Computed values

According to DFT (r2SCAN), an O atom (bonded to 1 In and 3 Zn; 3.57 Å from the defect) at an O vacancy (charge +2; the missing O was bonded to 3 Ga and 1 Zn; nearest metals Ga at 2.1 Å, Zn at 2.3 Å, Ga at 2.4 Å, Ga at 2.4 Å and Ga at 3.1 Å) in low-density amorphous InGaZnO₄ (5.53 g/cm³) (remark: not checked against measurements; a learned potential made the glass; without the cell's charged background, about 0.2 eV higher per unit of positive charge; with the core hole its sign may differ) has an initial-state chemical shift of the O 1s binding energy from its mean in the defect-free film of 0.46 eV and an initial-state O 1s core-level shift (CLS) from the same atom's binding energy in the pristine structure of 0.42 eV.
At the DFT (r2SCAN) level, an O atom (bonded to 1 Ga and 2 Zn; 2.39 Å from the defect) at an O vacancy (charge 0; the missing O was bonded to 2 In, 1 Ga and 1 Zn; nearest metals Ga at 1.7 Å, In at 2.1 Å, In at 2.4 Å, Zn at 2.7 Å and Zn at 2.9 Å) in amorphous In-Ga-Zn oxide (In:Ga:Zn = 2:1:3) (remark: not checked against measurements; a learned potential made the glass; it may ionize in a larger cell; with the core hole its sign may differ) shows an initial-state chemical shift of the O 1s binding energy from its mean in the defect-free film of -1.13 eV and an initial-state O 1s core-level shift (CLS) from the same atom's binding energy in the pristine structure of 0.17 eV.
According to DFT (r2SCAN), an O atom (bonded to 1 In and 2 Ga; 2.77 Å from the defect) at interstitial H (charge -1; as a hydroxyl; nearest metals In at 2.6 Å, Ga at 2.8 Å, Ga at 2.8 Å, In at 2.9 Å and Ga at 3.0 Å) in a-InGaO (In:Ga = 3:1) (remark: not checked against measurements; a learned potential made the glass; it may ionize in a larger cell; metals trap two of the electrons, and in HSE06 such forms are almost never as stable as charge +1; without the cell's charged background, about 0.2 eV higher per unit of positive charge; with the core hole its sign may differ) has an initial-state chemical shift of the O 1s binding energy from its mean in the defect-free film of 0.40 eV and an initial-state O 1s core-level shift (CLS) from the same atom's binding energy in the pristine structure of 0.05 eV.
According to DFT (r2SCAN), an O atom (bonded to 3 In; 3.07 Å from the defect) (the higher in shift of 2 such) at an O vacancy holding one H (charge +1; as H on metal; the missing O was bonded to 4 In; nearest metals In at 1.9 Å, In at 2.2 Å, In at 2.3 Å, In at 2.5 Å and In at 3.7 Å) in glassy In₂O₃ (remark: not checked against measurements; a learned potential made the glass; without the cell's charged background, about 0.2 eV higher per unit of positive charge; with the core hole its sign may differ) has an initial-state chemical shift of the O 1s binding energy from its mean in the defect-free film of 0.11 eV and an initial-state O 1s core-level shift (CLS) from the same atom's binding energy in the pristine structure of 0.12 eV.
According to DFT (r2SCAN), an O atom (bonded to 2 In and 1 Zn; 3.02 Å from the defect) at interstitial H (charge -1; as H on metal; nearest metals In at 1.8 Å, Zn at 2.1 Å, In at 2.6 Å, Zn at 2.8 Å and In at 3.0 Å) in amorphous In-Ga-Zn oxide (In:Ga:Zn = 4:1:1) (remark: not checked against measurements; a learned potential made the glass; usually not the lowest form at this charge; without the cell's charged background, about 0.2 eV higher per unit of positive charge; with the core hole its sign may differ) has an initial-state chemical shift of the O 1s binding energy from its mean in the defect-free film of -0.32 eV and an initial-state O 1s core-level shift (CLS) from the same atom's binding energy in the pristine structure of 0.00 eV.
According to DFT (r2SCAN), an O atom (bonded to 3 Ga; 2.72 Å from the defect) at an O vacancy holding one H (charge -1; as H on metal; the missing O was bonded to 3 Ga; nearest metals Ga at 1.1 Å, Ga at 1.6 Å, Ga at 2.5 Å, Ga at 3.1 Å and Ga at 3.4 Å) in glassy Ga₂O₃ (remark: not checked against measurements; a learned potential made the glass; metals trap two of the electrons, and in HSE06 such forms are almost never as stable as charge +1; without the cell's charged background, about 0.2 eV higher per unit of positive charge; with the core hole its sign may differ) has an initial-state chemical shift of the O 1s binding energy from its mean in the defect-free film of 0.45 eV and an initial-state O 1s core-level shift (CLS) from the same atom's binding energy in the pristine structure of 0.25 eV.
At the DFT (r2SCAN) level, an O atom (bonded to 3 Ga; 3.63 Å from the defect) at an O vacancy (charge 0; the missing O was bonded to 3 Ga; nearest metals Ga at 1.5 Å, Ga at 1.9 Å, Ga at 2.5 Å, Ga at 3.1 Å and Ga at 3.5 Å) in amorphous Ga-Zn oxide (Ga:Zn = 5:1) (remark: not checked against measurements; a learned potential made the glass; with the core hole its sign may differ) shows an initial-state chemical shift of the O 1s binding energy from its mean in the defect-free film of -0.59 eV and an initial-state O 1s core-level shift (CLS) from the same atom's binding energy in the pristine structure of -0.16 eV.
According to DFT (r2SCAN), an O atom (bonded to 1 In and 2 Ga; 3.36 Å from the defect) at an O vacancy (charge 0; the missing O was bonded to 2 In and 1 Ga; nearest metals In at 2.2 Å, In at 2.3 Å, Ga at 2.9 Å, In at 3.0 Å and Zn at 3.4 Å) in amorphous In-Ga-Zn oxide (In:Ga:Zn = 2:3:1) (remark: not checked against measurements; a learned potential made the glass; it may ionize in a larger cell; with the core hole its sign may differ) has an initial-state chemical shift of the O 1s binding energy from its mean in the defect-free film of -0.40 eV and an initial-state O 1s core-level shift (CLS) from the same atom's binding energy in the pristine structure of -0.21 eV.
According to DFT (r2SCAN), an O atom (bonded to 1 In, 1 Ga and 2 Zn; 3.06 Å from the defect) at an O vacancy (charge 0; the missing O was bonded to 3 In and 1 Zn; nearest metals In at 1.5 Å, Zn at 1.8 Å, In at 2.3 Å, In at 2.9 Å and Zn at 3.3 Å) in amorphous In-Ga-Zn oxide (In:Ga:Zn = 5:1:6) (remark: not checked against measurements; a learned potential made the glass; with the core hole its sign may differ) has an initial-state chemical shift of the O 1s binding energy from its mean in the defect-free film of 0.02 eV and an initial-state O 1s core-level shift (CLS) from the same atom's binding energy in the pristine structure of 0.16 eV.
At the DFT (r2SCAN) level, an O atom (bonded to 2 Ga and 1 Zn; 2.51 Å from the defect) at an O vacancy (charge 0; the missing O was bonded to 3 Ga; nearest metals Ga at 1.6 Å, Ga at 1.7 Å, Ga at 2.4 Å, Ga at 2.8 Å and Zn at 3.1 Å) in amorphous Ga-Zn oxide (Ga:Zn = 2:1) (remark: not checked against measurements; a learned potential made the glass; includes a lasting rearrangement of the glass; with the core hole its sign may differ) shows an initial-state chemical shift of the O 1s binding energy from its mean in the defect-free film of 0.07 eV and an initial-state O 1s core-level shift (CLS) from the same atom's binding energy in the pristine structure of -0.17 eV.
According to DFT (r2SCAN), an O atom (bonded to 1 In and 3 Zn; 3.49 Å from the defect) at an O vacancy holding one H (charge -1; as H on metal; the missing O was bonded to 1 Ga and 2 Zn; nearest metals Zn at 1.6 Å, Zn at 1.9 Å, Ga at 2.0 Å, Zn at 2.9 Å and Ga at 3.3 Å) in a-In–Ga–Zn–O with cation ratio In:Ga:Zn = 1:1:2 (remark: not checked against measurements; a learned potential made the glass; it may ionize in a larger cell; metals trap two of the electrons, and in HSE06 such forms are almost never as stable as charge +1; without the cell's charged background, about 0.2 eV higher per unit of positive charge; with the core hole its sign may differ) has an initial-state chemical shift of the O 1s binding energy from its mean in the defect-free film of -0.47 eV and an initial-state O 1s core-level shift (CLS) from the same atom's binding energy in the pristine structure of -0.26 eV.
At the DFT (r2SCAN) level, an O atom (bonded to 1 In, 1 Ga and 1 Zn; 3.00 Å from the defect) at an O vacancy (charge +2; the missing O was bonded to 3 Ga; nearest metals Ga at 2.0 Å, Ga at 2.1 Å, Ga at 2.2 Å, Zn at 2.7 Å and Zn at 3.1 Å) in a-In–Ga–Zn–O with cation ratio In:Ga:Zn = 1:2:1 (remark: not checked against measurements; a learned potential made the glass; without the cell's charged background, about 0.2 eV higher per unit of positive charge; with the core hole its sign may differ) shows an initial-state chemical shift of the O 1s binding energy from its mean in the defect-free film of -0.48 eV and an initial-state O 1s core-level shift (CLS) from the same atom's binding energy in the pristine structure of 0.23 eV.